Computed values

With ωB97M-V/SMD//B3LYP-D4, we obtain for HF-facilitated water attack on cluster-modeled SiO₂ (Si(OH)₂F-OSi(OH)₃) with Si-O bond rupture in an aqueous medium (3 further explicit waters, etchant at 1 mol/L, associative path) (remark: this method missed its lab check) a free energy of the pre-reaction complex with respect to the isolated reactants at 25 °C of 15.1 kJ mol⁻¹, a free energy of TS1 (Si–O formation with H transfer) relative to the isolated reactants at 25 °C of 60.1 kJ mol⁻¹, a Gibbs free energy of the first intermediate (adduct) relative to the separated reactants at 25 °C of 44.9 kJ mol⁻¹, a relative Gibbs energy of TS2 (hydrogen transfer, 25 °C, separated reactants as zero) of 58.5 kJ mol⁻¹, a G_rel of intermediate 2 (adduct, 25 °C, reference: reactants at infinite separation) of 52.9 kJ mol⁻¹ and a ΔG(TS3, Si–O cleavage) vs. separated reactants at 25 °C of 58.4 kJ mol⁻¹.
With RPBE//rev-vdW-DF2, we obtain for CHCHCH(ads) → C₂H₂(ads) + CH(ads) on Co(0001) (remark: the saddle has no imaginary mode on a rigid slab; DFT didn't follow the whole path) an Ea from the adsorbed reactant of 0.73 eV.
With harmonic transition-state theory on r2SCAN+rVV10//rev-vdW-DF2, we obtain for the reaction Ru(C6H6)(tmm)* → Ru(tmm)* + C6H6* on Ru(0001) precovered with 7.5 NH per nm² (1.59 nm² cell, tmm: trimethylenemethane) (remark: the same calculation in rev-vdW-DF2 missed its lab check on clean surfaces' barriers; the layer has a lower arrangement that the search missed; the path may rise further; any barrier to entering the layer is left out; only an estimate, as no saddle converged; may be too fast, as any rise to the separated fragments isn't counted) a log10 γ (reaction probability per gas-phase collision with the surface, no blocking by the layer, 300 °C) of -1.8.
Calculations on a C vacancy with 3 N in place of 3 Si beside it near the interface of SiO2 on the polar faces of 4H-SiC (3.8 Å into the 4H-SiC from interface 1, the Si face, (0001), of 4H-SiC against SiO2) with DFT-HSE06 (remark: one site in one model) yield a total spin moment in charge state +5 of 0.00 μ_B.
With r2SCAN + T-matrix and Boltzmann transport, we obtain for Bi on the Si site in β-Si₃N₄ (charge -1, Bi relaxed off the site, like an interstitial beside a vacancy, no free-carrier scattering, 1e20 defects/cm³, averaged over directions) (remark: this method missed its lab check on dopants that give free carriers; this method makes the pure crystal's conductivity far too high) a lattice thermal conductivity κL at 300 K in the mass-only approximation for defect scattering of 64.8 W/m·K.
Calculations on an O vacancy decorated with 2 H atoms in the interfacial region of HfSiO₄ on Si(001) (0.4 Å into the amorphous HfSiO4 from interface 1, the upper (001) face of Si against HfSiO4) with DFT-HSE06 (remark: one site in one model; one charge is only metastable; its depth differs with its charge; this method missed its lab check) yield an E(+2/+1) − EV, with EV of Si of 1.26 eV.
Calculations on missing O atom with H added, near the boundary of amorphous HfO₂ on amorphous Al₂O₃ (0.1 Å into the amorphous Al2O3 from interface 1) with DFT-HSE06 (remark: one site in one model; the glass itself may hold the carrier; this method missed its lab check) yield a thermodynamic charge-state transition energy (+1/-1) measured from the valence band top of amorphous HfO₂ of 4.66 eV.
Calculations on the reaction Si-Si + HCl → Si-Cl + H-Si of one molecule with one Si-Si bond in Si-rich hydrogenated amorphous silicon nitride (a-SiN:H, 13 at.% H, Si₅₂N₅₆H₁₆ supercell) (lowest found in a search over such bonds) with r2SCAN on r2SCAN+rVV10 geometries (remark: the same calculation in r2SCAN+rVV10 missed its lab check on reaction energies; the glass is a bond-switching model) yield a reaction energy relative to the gas-phase molecule and the pristine glass (negative = exothermic) of -0.72 eV.